DFT results

| crystal | system | functional | remark | result |
|---|---|---|---|---|
| threefold-coordinated Si atom bonded to two Ge and one O close to the interface between a HfO2/SiO2 bilayer and Si0.75Ge0.25(001) epitaxially strained to Si | 0.4 Å into the Si0.75Ge0.25 from interface 4, the lower (001) face of Si0.75Ge0.25 against SiO2, total charge 0, reaction: Si-H + HF → Si-F + H2 | HISS | one path at one site in one model; the molecule starts bonded to another atom; an end point may not be fully relaxed; the products have a lower arrangement; not checked against measurements | reaction energy, ΔE -0.72 eV |
| cluster of 6 Ru atoms on a 1L h-BN sheet | most favorable lying-down configuration | r2SCAN+rVV10 | - | minimum Ru–Ru distance within the cluster 2.26 Å; nearest-neighbor distance to a surface N atom 2.15 Å; Q_Bader of the cluster 0.46 e; Hirshfeld-partitioned net spin moment on the supported cluster 0.1 μ_B; cluster adhesion energy referenced to the unrelaxed gas-phase cluster in its supported shape (positive means bound) 1.09 eV |
| dissociation of adsorbed CH3C(CH3)CH3 into adsorbed CH3C(CH2)CH3 and adsorbed H on the Ru/Si-terminated (110) surface of CsCl-type RuSi | - | RPBE//rev-vdW-DF2 | not checked against measurements | reaction energy relative to isolated adsorbed species, without coadsorbate interactions 0.20 eV |
| Sb adatom on a free-standing 1H-WS2 monolayer with two neighbouring V_S2 column vacancies, top and bottom S missing in each | landing site, 77 atoms in the sheet supercell | r2SCAN+rVV10 | - | highest occupied molecular orbital (HOMO) energy with respect to the vacuum on the atom's side of the sheet -5.75 eV; LUMO energy referenced to vacuum at the atom-bearing face -5.36 eV |
| hydroxylated monoclinic HfO2(-111), with 2.3 terminal OH and 2.3 bridging OH per nm² | band of the bend of OH bonded to two Hf (the lower in wavenumber of 2 such; one mode per cell) at the reacting site before the step O-H* + SiMe3Cl → O-SiMe3* + HCl, 1.3 nm² cell | PBEsol | not checked against measurements; rough, from few k-points | in-plane IR intensity per cell (x + y) 150 km/mol |
| hydroxylated (111) surface of bixbyite In2O3 with 3.4 bridging OH groups per nm², following adsorption of 4.5 HF per nm² | reaction HF(g) → HF(surface, split or whole), cell area 1.78 nm² | RPBE//r2SCAN+rVV10 | not checked against measurements; a rebuilt layer, which a real surface needn't reach | average ΔE of reaction over the coverage range from zero to the present coverage -0.77 eV; average reaction energy from 3.4 per nm² to this coverage -0.48 eV |
| the reactant complex of the gas-phase ligand exchange SiH3N(CH3)2 + Al(CH3)3 → SiH3CH3 + Al(N(CH3)2)(CH3)2 | singlet | PW6B95-D3(BJ)//ωB97X-D3(BJ) | not checked against measurements | relative enthalpy ΔH at 298 K (isolated reactants taken as zero) -91.6 kJ mol⁻¹ |
| gas-phase reaction Al(CH3)Br2 → AlBr2 + CH3 | - | a collision-limit estimate on CCSD(T)//PBE0-D3(BJ) with Lindemann falloff | not checked against measurements | log10 of the upper-bound rate coefficient in s⁻¹ (300 °C, 100 Pa N2 buffer gas) -13.5 |
| amorphous In-Ga-Zn oxide (In:Ga:Zn = 1:2:1) | O atom (bonded to 1 In, 1 Ga and 1 Zn; 3.96 Å from the defect) at an O vacancy (charge 0; the missing O was bonded to 3 Ga; nearest metals Ga at 1.6 Å, Ga at 1.6 Å, Ga at 2.4 Å, Ga at 3.2 Å and Zn at 3.4 Å) | r2SCAN | not checked against measurements; a learned potential made the glass; with the core hole its sign may differ | initial-state O 1s core-level binding energy shift relative to the O average in the defect-free film -0.10 eV; initial-state chemical shift of the O 1s XPS binding energy from the same atom's defect-free value 0.02 eV |
| gas-phase dissociative ionization e⁻ + Sn(O)Me2 → SnMe2⁺ + O + 2 e⁻ | - | r2SCAN-D4//ωB97X-D3(BJ) | not checked against measurements | thermochemical threshold at 0 K 11.35 eV |
| Cu(111) (clean surface) | reaction [C6H6N]* + CoCp2 → C5H5* + [C6H6N]Co(C5H5) (CoCp2 = bis(cyclopentadienyl)cobalt) at a full inhibitor layer of aniline (bound by aniline → C6H6N* + ½ H2; 5.4 per nm²), supercell area of 1.48 nm² | rev-vdW-DF2//r2SCAN+rVV10 | not checked against measurements; a surface atom is drawn up, over an unknown barrier; an inhibitor lifts off the surface, over an unknown barrier; from a constrained structure, not a true saddle | apparent barrier (transition state vs. separated reactants) 2.60 eV; activation barrier relative to the adsorbed state 3.22 eV |
| hydroxylated α-Al2O3(0001), with 15.3 bridging OH per nm² | P atom (in Cl2P; bonded to 2 Cl, and to O of the surface) of reacted PCl3 (split into Cl2P (on O) and HCl (with H from the slab, with no bond to the surface)), coverage 0.73 per nm² | PBEsol ΔSCF on r2SCAN+rVV10 geometries | its lab check passed, but had no case like this; other products may be lower | P 2p3/2 XPS peak position on a binding-energy scale zeroed at the adsorbate-free surface's vacuum level and calibrated with one measured line 137.01 eV |
| first transition state in the aqueous cleavage of the Si-O bond of SiF3-OB(OH)3⁻ (a cluster model of borosilicate glass) by HF | 3 further explicit waters, etchant at 1 mol/L, associative path; at this point: Si-F forms | ωB97M-V/SMD//B3LYP-D4 | - | WBI of the Si–O bond to the leaving group 0.83; net atomic charge of the silicon centre from intrinsic atomic orbitals 2.08 e; charge of the departing O atom in the intrinsic atomic orbital basis -0.92 e; Si-F Wiberg bond order (forming bond) 0.14 |
| aqueous reaction between the HF2⁻ anion and Si(OH)F2-CH2SiH3 (a cluster analogue of SiC or SiCO) that breaks the Si–C linkage | 3 additional explicit water molecules, 1 M etchant, associative mechanism | PBE0-D3(BJ)/SMD//B3LYP-D4 | this method missed its lab check; B3LYP-D4 and ωB97M-V disagree, so the saddle may be misplaced | ΔG‡ at 25 °C (maximum rise in G from the reactants or any prior minimum) 113.2 kJ mol⁻¹; log10 of the per-bond transition state theory rate in s⁻¹ at 25 °C in 1 M etchant -7.0 |
| CCHCHCH(C)O* fragmentation step giving CHCHC* + CCHO* on an Ir(211) slab | - | r2SCAN+rVV10//rev-vdW-DF2 | the same calculation in rev-vdW-DF2 missed its lab check | intrinsic activation energy of the surface step, from the adsorbed reactant 0.74 eV |
| gaseous HCOF | name: formyl fluoride | ωB97M-V//ωB97X-D3(BJ) | the ion is at best metastable | C 2p character of the excess-electron orbital in the relaxed anion 43 %; O 2p character of the excess-electron orbital in the relaxed anion 30 %; C 2s character of the excess-electron orbital in the relaxed anion 9 %; F 2p character of the excess-electron orbital in the relaxed anion 6 %; excess-electron MO fraction outside the free atoms' occupied AO shells (optimized anion) 8 %; RMS radius of the excess-electron orbital in the relaxed anion 1.6 Å |